First-principles data

ordered In0.5Al0.5As0.5P0.5 (space group No. 31) was studied in PBEsol, where its lowest optical phonon at the zone centre (negative if imaginary) equals 61.44 cm⁻¹. Within PBEsol, GaNbC2 (space group No. 186) is found to have a lowest optical phonon at the zone centre (negative if imaginary) of 71.43 cm⁻¹. GaAlN2 (space group R3m) (+4.5% shear strain between [11-20] and [1-100]) was studied in PBEsol, where its lowest optical phonon at the zone centre (negative if imaginary) equals 173.4 cm⁻¹. NiAl2 (space group No. 71) (-2.4% biaxial strain in (001), no Poisson relaxation) was studied in PBE, where its lowest optical phonon at the zone centre (negative if imaginary) equals 218.0 cm⁻¹. Within PET-OMat-S (machine-learned potential), ordered Mg0.5Cd0.5Te (space group No. 115) (-0.8% [001] uniaxial strain) is found to have a lowest optical phonon at the zone centre (negative if imaginary) of 44.23 cm⁻¹. ZrMoN2 (space group No. 123) was studied in PET-OMAD-S (machine-learned potential), where its lowest optical phonon at the zone centre (negative if imaginary) equals -140.2 cm⁻¹. VCoSi (space group No. 216) (+1% [001] uniaxial strain) was studied in AM05, where its lowest optical phonon at the zone centre (negative if imaginary) equals 309.1 cm⁻¹. Within MACE-MPA-0 (machine-learned potential), IrFeCoSi (space group No. 216) is found to have a lowest optical phonon at the zone centre (negative if imaginary) of 171.5 cm⁻¹. Within PET-MAD-S 1.6 (machine-learned potential), Zr4Nb3N7 (space group No. 12) is found to have a lowest optical phonon at the zone centre (negative if imaginary) of 91.86 cm⁻¹. Within PBE+D3(BJ), Al3P2As (space group No. 119) is found to have a lowest optical phonon at the zone centre (negative if imaginary) of 102.7 cm⁻¹. Within PBE, AgCu3O2 (space group No. 166) is found to have a lowest optical phonon at the zone centre (negative if imaginary) of 82.09 cm⁻¹. Within PET-OMAD-S (machine-learned potential), cubic caesium antimonide (+2.4% biaxial strain in (110), no Poisson relaxation) is found to have a lowest optical phonon at the zone centre (negative if imaginary) of 36.66 cm⁻¹. hcp Hf (space group P63/mmc) (-1.5% biaxial strain in the (10-10) plane) was studied in r²SCAN, where its lowest optical phonon at the zone centre (negative if imaginary) equals 88.39 cm⁻¹. Mn3Ni (space group Pm-3m) was studied in PBEsol (remark: doubtful), where its lowest optical phonon at the zone centre (negative if imaginary) equals 60.33 cm⁻¹. Within r²SCAN, ordered Si0.5Ge0.5O2 (space group No. 216) is found to have a lowest optical phonon at the zone centre (negative if imaginary) of -125.5 cm⁻¹. In3PAs2 (space group No. 44) was studied in MACE-MPA-0 (machine-learned potential), where its lowest optical phonon at the zone centre (negative if imaginary) equals 59.19 cm⁻¹.